crystal; system; functional; remark; quadrupole coupling C_Q of ¹⁷O [MHz]
amorphous In-Ga-Zn-O (In:Ga:Zn = 2:3:1); "O atom (bonded to 3 In and 1 Zn; 3.90 Å from the defect) at interstitial H (charge -1; as H on metal; nearest metals In at 1.9 Å, In at 2.0 Å, Ga at 2.7 Å, In at 3.1 Å and Zn at 3.2 Å)"; HSE06 on r²SCAN geometries; "such values missed their lab check; a learned potential made the glass; usually not the lowest form at this charge; includes a lasting rearrangement of the glass"; -2.50
gallium zinc oxide (amorphous, 1 Ga per 1 Zn); "O atom (bonded to 1 Ga and 2 Zn; 3.28 Å from the defect) at interstitial H (charge -1; as a hydroxyl; nearest metals Zn at 2.5 Å, Ga at 2.5 Å, Zn at 2.5 Å, Ga at 2.6 Å and Ga at 3.0 Å)"; LAK on r²SCAN geometries; "such values missed their lab check; a learned potential made the glass; metals trap two of the electrons; includes a lasting rearrangement of the glass"; 4.69